Computed values

HfO<sub>2</sub>/GaAs(110) interface, As dangling bond (backed by three Ga) (charge -1; 0.7 Å into the GaAs from the interface; nearest its centre are As at 0.0 Å, Ga at 2.4 Å and Ga at 2.4 Å) in a stack | PBEsol on HSE06 geometries (remark: atoms' shifts narrowly missed their lab check; one small model of the interface) | change in initial-state As 3d binding energy caused by the defect at one atom 4.1 Å from its centre: -0.23 eV | mean initial-state As 3d core-level shift (CLS) in binding energy due to the defect for 2 atoms at 4.2 Å from its centre: -0.21 eV | change in initial-state O 1s binding energy caused by the defect at one atom 4.2 Å from its centre: -0.19 eV